Si dangling bond backed by two O and one Si near the SiO2/Si(111) interface, 1.4 Å into the amorphous SiO2 from interface 1, total charge 0, reaction: Si• + HCl → Si-Cl + H by HISS + transition-state theory with a kT/h prefactor (remark: one path at one site in one model; the released atom ends up bonded, not free; an end point may not be fully relaxed; more than one step, with one saddle converged; not checked against measurements) -> zero-point-corrected log10 of the reverse reaction rate in s⁻¹ at 125 °C -6.5, zero-point-corrected log10 of the reverse reaction rate in s⁻¹ at 400 °C 1.7
Ga dangling-bond centre with two As and one O neighbours near the interface of Al2O3 and cation-terminated In0.5Ga0.5As(001), 0.5 Å into the In0.5Ga0.5As from interface 2, the lower cation-terminated (001) face of In0.5Ga0.5As against Al2O3, total charge 0, reaction: among the atoms of Ga-H + H′2, a step that breaks In-H and H-H and forms Ga-H, In-O and H-H by HISS + transition-state theory with a kT/h prefactor (remark: one path at one site in one model; a more direct path may be much lower; not checked against measurements) -> zero-point-corrected log10 of the reverse reaction rate in s⁻¹ at 125 °C 2.4, zero-point-corrected log10 of the reverse reaction rate in s⁻¹ at 400 °C 6.9